Computed values

We ran RPBE adsorption energies and vibrations in a desorption rate by detailed balance on the Pt-terminated Pt/Pd bilayer supported on Re(0001) at T = 150 °C and found that its temperature for thermal desorption is 379 K.
When Au$_3$Pd/Re/Pt(111) at 200 °C is calculated with RPBE adsorption energies and vibrations in a desorption rate by detailed balance, the temperature for thermal desorption is 229 K.
We ran RPBE adsorption energies and vibrations in a desorption rate by detailed balance on −1.3%-strained Pt(111) with a subsurface Rh monolayer at 150 °C and found that its temperature for thermal desorption is 347 K.
We ran RPBE adsorption energies and vibrations in a desorption rate by detailed balance on the Pt$_3$Sn/Pt(111) slab strained by −1% and held at 150 °C and found that its temperature for thermal desorption is 282 K.